DFT results

According to HSE06 ΔSCF on r²SCAN+rVV10 geometries, an O atom (in CHO2; bonded to C, and to 2 La of the surface) of reacted HCOOH (split into CHO2 (on La) and H (on O)) on bare hexagonal La2O3(0001) surface (coverage = 0.83/nm2) (remark: not checked against measurements; other products may be lower; a little less sure, as it converged slowly) has a ΔBE(O 1s) vs. O bonded to C in HCOOH(g) of -2.58 eV. According to r²SCAN + harmonic transition-state theory, S_i diffusion in WC (tungsten monocarbide) in P-6m2 (ground state S_C with the C atom pushed out, fast direction lying in (001), p(H2S) = p(H2) = 1 bar, infinite dilution, compound formation suppressed) (remark: not checked against measurements; the small cell strains the saddle, raising its energy; a lower path may have been missed) has a log₁₀[Φ/(atoms m⁻¹ s⁻¹)] at 100 °C of -120.9, a log₁₀[Φ/(atoms m⁻¹ s⁻¹)] at 400 °C of -58.3 and a log₁₀[Φ/(atoms m⁻¹ s⁻¹)] at 800 °C of -29.1. At the LDA level, AlN with dual cation substitution by Li (16.7%) and P (16.7%) in the layered-hexagonal (h-BN-type) phase, layers held planar (0 GPa, Al32Li8P8N48 quasirandom supercell, single configuration) (remark: the same calculation in HSE06 missed its lab check) shows a computed energy band gap (counting any defect levels) of 0.5 eV. According to HSE06, the point defect Nb_Ga in GaAs (gallium monoarsenide) (M_tot = 1 μ_B at q = +1, M_tot = 2 μ_B at q = 0) (remark: such barriers missed their lab check, and real ones can be far lower) has a classical thermal barrier for electron capture from the 1D configuration-coordinate model, starting charge state +1 of 2.24 eV, a Marcus barrier for electron capture in charge state +1 of 2.27 eV, a classical hole capture barrier at charge 0 from the configuration coordinate diagram of 0.06 eV and a Marcus hole-capture barrier, q = 0 of 0.06 eV. According to r²SCAN, an O atom (bonded to 2 Ga and 1 Zn at 1.82 to 1.98 Å) (the lower in coupling of 2 such) in amorphous indium gallium zinc oxide with an atomic ratio of In:Ga:Zn = 1:4:1 (defect-free quenched configuration #3) (remark: such values missed their lab check; a learned potential made the glass) has a ¹⁷O QCC (C_Q) of 5.39 MHz and a quadrupole asymmetry parameter η of 0.66. At the r²SCAN level, the substitutional-interstitial Si-H pair (Si on the Ru site) in Ru (elemental ruthenium) in P6_3/mmc (3.55 Å pair in a 96-site cell, 2 host atoms common to both first shells, H–Ru coordination number 6) shows a change in total relaxation volume on association of the two defects of -0.1 Å³, a largest displacement among the host lattice atoms of 0.04 angstrom, a Si Bader charge of 0.35 e, a shortest Si-Ru interatomic distance of 2.63 angstrom, an offset Δr(Si) from the lattice site of 0.01 angstrom and a H Bader charge of -0.20 e. According to r²SCAN on r²SCAN+rVV10 geometries, an N atom (in C2H6N; bonded to 2 C, and to Si and Ni of the surface) of reacted Ta(NMe2)5 (split into C8H24N4Ta (on Ni and Si) and C2H6N (on Ni and Si)) on pristine NiSi(010) in the Pnma setting with b as the smallest lattice parameter (coverage = 0.44/nm2) (remark: the thin slab distorts; the surface is metastable, as it has a lower form; other products may be lower) has an atoms-in-molecules (AIM) charge on N in the ground state of -1.46 e, a net Bader charge of the core-ionized nitrogen atom, core-hole charge included of -1.31 e and an increase in the adsorbate's Bader electron population with the core hole (an overestimate of the charge transfer) of 0.50. According to ωB97M-V//ωB97X-D3(BJ), the gas-phase silylation reaction VOCl3 + SiHCl3 → VO(SiCl3)Cl2 + HCl has an Eckart transmission coefficient for the highest-energy transition state at 100 °C of 1.1, an Eckart transmission coefficient for the highest-energy transition state at 200 °C of 1.1, an Eckart transmission coefficient for the highest-energy transition state at 300 °C of 1.1 and an Eckart transmission coefficient for the highest-energy transition state at 400 °C of 1. At the collision-limit rate theory on PW6B95-D3(BJ)//ωB97X-D3(BJ) level, the gas-phase protolysis TaH3I2 + H2 → TaH4I + HI (remark: the same calculation in ωB97M-V missed its lab check on rates; no saddle was found, and the real rate may be far lower) shows an upper-bound log₁₀[k_∞(100 °C)/(cm³ molec⁻¹ s⁻¹)] of -34.2, an upper-bound log₁₀[k_∞(200 °C)/(cm³ molec⁻¹ s⁻¹)] of -28.6, an upper-bound log₁₀[k_∞(300 °C)/(cm³ molec⁻¹ s⁻¹)] of -25.0 and an upper-bound log₁₀[k_∞(400 °C)/(cm³ molec⁻¹ s⁻¹)] of -22.5. At the rev-vdW-DF2//r²SCAN+rVV10 level, the reaction O(surface) + F2(g) → 2 F(surface) + 1/2 O2(g) on fluorinated monoclinic ZrO2(001), with 7.5 bridging F per nm², after replacing 0.9 O per nm² by 2 F each (1.07 nm² cell) (remark: not checked against measurements; a rebuilt layer, which a real surface needn't reach) shows a mean reaction energy between zero coverage and this coverage of -4.63 eV. At the r²SCAN+rVV10 level, a single Bi adatom at a B step (with a triangular microfacet) of Ag(111) shows a minimum Ag distance at the step's foot of 2.90 angstrom, a Bader charge at the foot of the step of 0.06 e and a Hirshfeld local magnetic moment magnitude at the bottom of the step of 0.00 μB. At the HISS level, interstitial H near the interface of SiO2 on relaxed Si0.25Ge0.75(001) (5.7 Å into the amorphous SiO2 from interface 2, bonded to 1 O at charge +1, bonded to 1 Si at charge -1, Fermi level at the VBM of Si0.25Ge0.75, against H2 molecules) (remark: one site in one model; not checked against measurements) shows a formation energy of the defect with charge q = +1 of 1.43 eV and a formation energy of the defect with charge q = 0 of 2.36 eV.